First-principles data

At the optPBE-vdW level, ZnHg2STe2 (space group I-4m2) shows a lowest Γ-point phonon frequency excluding acoustic modes (imaginary reported as negative) of 21.78 cm⁻¹.

According to SevenNet-0 (machine-learned potential), NdSBr (space group P4/nmm) has a lowest Γ-point phonon frequency excluding acoustic modes (imaginary reported as negative) of 28.32 cm⁻¹.

According to GGA-PBEsol, Y3O4Br (space group P4/mmm) has a lowest Γ-point phonon frequency excluding acoustic modes (imaginary reported as negative) of -40.04 cm⁻¹, a mean electronic dielectric constant ε∞ of 4.442 and a n∞ (orientational average) of 2.108.

At the MACE-MPA-0 (machine-learned potential) level, Ni8AuRhV2 (space group P-4m2) shows a lowest Γ-point phonon frequency excluding acoustic modes (imaginary reported as negative) of 61.95 cm⁻¹.

At the SevenNet-0 (machine-learned potential) level, Al4InP2As3 (space group I-4m2) shows a lowest Γ-point phonon frequency excluding acoustic modes (imaginary reported as negative) of 57.66 cm⁻¹.

At the SevenNet-0 (machine-learned potential) level, BiSn2Pd8 (space group C2/m) shows a lowest Γ-point phonon frequency excluding acoustic modes (imaginary reported as negative) of 47.75 cm⁻¹.

At the r²SCAN level, Co2Pt3 (space group Cmmm) shows a lowest Γ-point phonon frequency excluding acoustic modes (imaginary reported as negative) of 70.07 cm⁻¹.

At the GGA-PBEsol level, AgV5C2 (space group Immm) shows a lowest Γ-point phonon frequency excluding acoustic modes (imaginary reported as negative) of 131.8 cm⁻¹.

According to MACE-MPA-0 (machine-learned potential), Al2In3BSb6 (space group P3m1) has a lowest Γ-point phonon frequency excluding acoustic modes (imaginary reported as negative) of 23.71 cm⁻¹.

At the GGA-PBEsol level, Zn2CaRb2S4 (space group C2/m) shows a lowest Γ-point phonon frequency excluding acoustic modes (imaginary reported as negative) of 57.72 cm⁻¹.

According to PET-OMAD-S+D3(BJ) (machine-learned potential), GaAl5P4Sb2 (space group Cm) has a lowest Γ-point phonon frequency excluding acoustic modes (imaginary reported as negative) of 44.14 cm⁻¹.

At the GGA-PBEsol level, Cu5Mn (space group Cmmm) shows a lowest Γ-point phonon frequency excluding acoustic modes (imaginary reported as negative) of 155.5 cm⁻¹.

At the MACE-MPA-0 (machine-learned potential) level, Rb2K2TeSe (space group Imma) shows a lowest Γ-point phonon frequency excluding acoustic modes (imaginary reported as negative) of 43.15 cm⁻¹.

According to PET-OMat-S (machine-learned potential), AlNiFe2C (space group P4/mmm) has a lowest Γ-point phonon frequency excluding acoustic modes (imaginary reported as negative) of 130.7 cm⁻¹.

At the SevenNet-l3i5 (machine-learned potential) level, Ni3Co4Ru (space group C2/m) shows a lowest Γ-point phonon frequency excluding acoustic modes (imaginary reported as negative) of 92.84 cm⁻¹.

According to HSE, MgBa5 (space group C2/m) has a lowest Γ-point phonon frequency excluding acoustic modes (imaginary reported as negative) of 36.04 cm⁻¹.